{"formula": "rock-salt lead polonide", "case": "(110) face", "xc": "r2SCAN", "surface energy γ [J/m^2]": 0.26}
{"formula": "MnFeAl4", "sg": "Cmmm", "case": "(001) face", "xc": "r2SCAN", "surface energy γ [J/m^2]": 1.21}
{"formula": "HfRh3B", "sg": "Pm-3m", "case": "(211) face", "xc": "r2SCAN", "surface energy γ [J/m^2]": 2.41}
{"formula": "RbBiCdTe3", "sg": "Cmcm", "case": "(130) face", "xc": "r²SCAN+rVV10", "surface energy γ [J/m^2]": 0.33}